DFT results

Formula & Space group & System & Theory & Remark & Result \\
\hline
tetragonal CrCo$_2$PtN & P4/mmm & - & DFT (LDA) & - & density of electronic states g(E) within roughly 0.2 eV on either side of the Fermi level 1.461 states/eV per atom; spin polarisation near the Fermi level -16.17 %; largest local magnetic moment (spin contribution) 0.482 Bohr magnetons \\
L12 PtNi$_3$ & Pm$\bar{3}$m & uniaxially strained by +1.5% along [110] & DFT (PBEsol) & - & density of electronic states g(E) within roughly 0.2 eV on either side of the Fermi level 1.583 states/eV per atom; mean Fermi speed 2.610 10⁵ m/s; spin polarisation near the Fermi level -66.01 %; largest local magnetic moment (spin contribution) 0.759 Bohr magnetons; E(ε) − E(0) 2.084 meV/atom; uniaxial normal stress (compression negative) 4.004 GPa \\
tetragonal CuAgGaBO$_4$ & I$\bar{4}$ & - & DFT (r2SCAN) & - & density of electronic states g(E) within roughly 0.2 eV on either side of the Fermi level 0.475 states/eV per atom \\
rhombohedral Ti$_2$Se$_3$ & R$\bar{3}$m & - & r2SCAN+rVV10 & - & density of electronic states g(E) within roughly 0.2 eV on either side of the Fermi level 0.813 states/eV per atom \\
rhombohedral TiSe$_2$ & R$\bar{3}$m & - & DFT (LDA) & - & density of electronic states g(E) within roughly 0.2 eV on either side of the Fermi level 0.329 states/eV per atom; mean Fermi speed 4.506 10⁵ m/s; G$_H$ 14.14 GPa; Hill-averaged Young's modulus 38.32 GPa; elastic modulus C$_{11}$ 119.5 GPa; elastic modulus C$_{12}$ 28.27 GPa \\
orthorhombic Ti$_4$RhCu & Cmmm & same cell size and shape as Hf$_4$RhCu & DFT (r2SCAN) & - & density of electronic states g(E) within roughly 0.2 eV on either side of the Fermi level 0.746 states/eV per atom \\
tetragonal PdNiInSn & P4mm & uniaxially strained by -1.2% along [001] & DFT (PBEsol) & - & density of electronic states g(E) within roughly 0.2 eV on either side of the Fermi level 0.370 states/eV per atom; mean Fermi speed 6.706 10⁵ m/s; E(ε) − E(0) 1.323 meV/atom; uniaxial normal stress (compression negative) -1.899 GPa \\
D1a TiCu$_4$ & - & +4.5% biaxial strain parallel to (001) & hybrid DFT (HSE06) & - & density of electronic states g(E) within roughly 0.2 eV on either side of the Fermi level 0.238 states/eV per atom \\
cubic FeRu$_7$ & Fm$\bar{3}$m & - & DFT (PBEsol) & - & density of electronic states g(E) within roughly 0.2 eV on either side of the Fermi level 1.107 states/eV per atom; spin polarisation near the Fermi level -12.99 %; largest local magnetic moment (spin contribution) 1.557 Bohr magnetons \\
FePd4Ni4 & I4/mmm & -3% biaxial strain in the (110) plane & DFT (r2SCAN) & - & density of electronic states g(E) within roughly 0.2 eV on either side of the Fermi level 0.829 states/eV per atom; spin polarisation near the Fermi level -68.68 %; largest local magnetic moment (spin contribution) 3.370 Bohr magnetons; E(ε) − E(0) 19.20 meV/atom; avg. in-plane stress (+ = tension) -8.255 GPa \\
tetragonal Nb$_5$W$_4$Co & P4/mmm & +3% (100) biaxial strain, out-of-plane dimension fixed & hybrid DFT (HSE06) & not the ground state; doubtful & density of electronic states g(E) within roughly 0.2 eV on either side of the Fermi level 0.530 states/eV per atom; E(ε) − E(0) 47.08 meV/atom; avg. in-plane stress (+ = tension) 14.20 GPa \\
Fe4TiSi3 & P4/mmm & +2% biaxial strain in the (001) plane & v2-sregTM & - & density of electronic states g(E) within roughly 0.2 eV on either side of the Fermi level 0.146 states/eV per atom \\